First-principles data

| Formula | Space group | Functional | Atomic volume [Å³/atom] |
|---|---|---|---|
| orthorhombic La2Pt3Cu | No. 69 | r²SCAN | 22 |